DFT results

r²SCAN run on Co₃CuPt₃ [R3m, rhombohedral] finished: density of electronic states g(E) within roughly 0.4 eV on either side of the Fermi level = 0.853 states/eV per atom, electron spin polarization in an energy window around E_F = -60.32 %, max. atomic spin moment m_s = 2.121 μ_B
HSE06 run on TaWMo2S8 [Pm], neutral Mo vacancy (site 1 of 2), 24-atom cell finished: density of electronic states g(E) within roughly 0.4 eV on either side of the Fermi level = 0.240 states/eV per atom
HSE06 run on TaMoN [P4/nmm], Ca substituting for Ta, 1 in 8 finished: density of electronic states g(E) within roughly 0.4 eV on either side of the Fermi level = 0.184 states/eV per atom
TASK run on BMg₂Pt₆ [Fm3̄m, cubic] finished: density of electronic states g(E) within roughly 0.4 eV on either side of the Fermi level = 0.460 states/eV per atom
HSE06 run on MgHf2Pd9 [P4/mmm] finished: density of electronic states g(E) within roughly 0.4 eV on either side of the Fermi level = 0.277 states/eV per atom
HISS run on Ag₂Al₇Y₃ [C2/m, monoclinic], Zn(Al) center (6-fold site), site fraction 1/21 finished: density of electronic states g(E) within roughly 0.4 eV on either side of the Fermi level = 0.299 states/eV per atom
r2SCAN-L run on AlMnNbNi [F4̄3m, cubic] finished: density of electronic states g(E) within roughly 0.4 eV on either side of the Fermi level = 0.786 states/eV per atom
HSE03 run on Ag3Zn4Al2 [C2/m] finished: density of electronic states g(E) within roughly 0.4 eV on either side of the Fermi level = 0.274 states/eV per atom
optB88-vdW run on six-layer hexagonal BaO₃Ru, H(O) center (site 1 of 2), site fraction 1/18 finished: density of electronic states g(E) within roughly 0.4 eV on either side of the Fermi level = 0.651 states/eV per atom
revTPSS run on Al₉Cr₁₇Si [I4mm, tetragonal] finished: density of electronic states g(E) within roughly 0.4 eV on either side of the Fermi level = 0.759 states/eV per atom
HSE06 run on Ge₄Hf₄NbV [P4/m, tetragonal] finished: density of electronic states g(E) within roughly 0.4 eV on either side of the Fermi level = 0.381 states/eV per atom, frequency of the highest optical mode at Γ in the computed cell = 280.9 1/cm, enthalpy of mixing ΔH_mix from the P4/mbm end members Hf₂NbGe₂ and Hf₂VGe₂ = 4.552 meV per atom
r²SCAN run on Al₄NiSc [P2₁/m, monoclinic] finished: density of electronic states g(E) within roughly 0.4 eV on either side of the Fermi level = 0.301 states/eV per atom
PBEsol run on N₈Nb₅Ta₃ [P6̄m2, hexagonal], C(N) center (site 1 of 4), doped with 4.17% carbon finished: density of electronic states g(E) within roughly 0.4 eV on either side of the Fermi level = 0.224 states/eV per atom
rev-vdW-DF2 run on C₂SbSiTi₄ [P6̄m2, hexagonal] finished: density of electronic states g(E) within roughly 0.4 eV on either side of the Fermi level = 0.545 states/eV per atom
HSE06 run on Ca₂Ge₄Ir₃Ni [C222, orthorhombic] finished: density of electronic states g(E) within roughly 0.4 eV on either side of the Fermi level = 0.431 states/eV per atom
r²SCAN run on Ag₃PdSr₂Zn₄ [P4̄m2, tetragonal], Hg(Zn) center (site 1 of 3), doped with 12.5% mercury finished: density of electronic states g(E) within roughly 0.4 eV on either side of the Fermi level = 0.433 states/eV per atom
rVV10 run on HfPd₂Te₆ [P3̄m1, trigonal], Sn(Pd) center, site fraction 1/8 finished: density of electronic states g(E) within roughly 0.4 eV on either side of the Fermi level = 0.480 states/eV per atom
LDA run on Hf₂Pt₃Se₅Te₅ [Cm, monoclinic], Cl(Se) center (site 1 of 5), site fraction 1/10 finished: density of electronic states g(E) within roughly 0.4 eV on either side of the Fermi level = 0.274 states/eV per atom
WC run on Co2Al5 [P63/mmc], Ti substituting for Al (next to 6 Al and 6 Co), 1 in 20 finished: density of electronic states g(E) within roughly 0.4 eV on either side of the Fermi level = 0.314 states/eV per atom
HSE06 run on In3GaP2Sb2 [R3m], neutral In vacancy (next to 4 P), 32-atom cell finished: density of electronic states g(E) within roughly 0.4 eV on either side of the Fermi level = 0.234 states/eV per atom
HSE06 run on L10 IrNb, As(Ir) center, site fraction 1/16 finished: density of electronic states g(E) within roughly 0.4 eV on either side of the Fermi level = 0.575 states/eV per atom
GAM run on Sc2Ni4GaGe3 [P-4m2] finished: density of electronic states g(E) within roughly 0.4 eV on either side of the Fermi level = 0.633 states/eV per atom
r2SCAN+rVV10 run on Ta2Cr [I4/mmm], Ti substituting for Cr, 1 in 9 finished: density of electronic states g(E) within roughly 0.4 eV on either side of the Fermi level = 1.067 states/eV per atom
WC run on Ag₂Ga₉Mg₃ [C2/m, monoclinic] (remark: doubtful) finished: density of electronic states g(E) within roughly 0.4 eV on either side of the Fermi level = 0.278 states/eV per atom
BEEF-vdW run on MnIn2SnO6 [R-3], neutral F interstitial, 30-atom cell (remark: not the ground state) finished: density of electronic states g(E) within roughly 0.4 eV on either side of the Fermi level = 0.104 states/eV per atom, electron spin polarization in an energy window around E_F = 96.62 %, net spin magnetisation per cell = 13.97 μ_B, max. atomic spin moment m_s = 4.492 μ_B
r2SCAN+rVV10 run on Al₅Ru₈Ti₃ [I4mm, tetragonal] finished: density of electronic states g(E) within roughly 0.4 eV on either side of the Fermi level = 0.645 states/eV per atom
HSE06 run on IrPt₂Zr [P4/mmm, tetragonal] finished: density of electronic states g(E) within roughly 0.4 eV on either side of the Fermi level = 0.448 states/eV per atom
HISS run on AuCuSi₂Sr [I4̄m2, tetragonal], Zn(Cu) center, site fraction 1/5 finished: density of electronic states g(E) within roughly 0.4 eV on either side of the Fermi level = 0.236 states/eV per atom
PBEsol run on B₂GdRu₃ [P6/mmm, hexagonal] finished: density of electronic states g(E) within roughly 0.4 eV on either side of the Fermi level = 0.695 states/eV per atom, electron spin polarization in an energy window around E_F = 5.25 %, max. atomic spin moment m_s = 7.010 μ_B
r2SCAN+rVV10 run on MnZnZr₂ [P4/mmm, tetragonal], neutral V(Mn) center, 32-atom simulation cell finished: density of electronic states g(E) within roughly 0.4 eV on either side of the Fermi level = 0.753 states/eV per atom
HSE12 run on Na2NiH4 [I4/mmm], Zn substituting for Ni, 1 in 9 finished: density of electronic states g(E) within roughly 0.4 eV on either side of the Fermi level = 0.103 states/eV per atom
r²SCAN run on Hf3ZnGa3 [C2/m], Cd substituting for Ga (next to 1 Ga, 5 Hf and 3 Zn), 1 in 18 finished: density of electronic states g(E) within roughly 0.4 eV on either side of the Fermi level = 0.463 states/eV per atom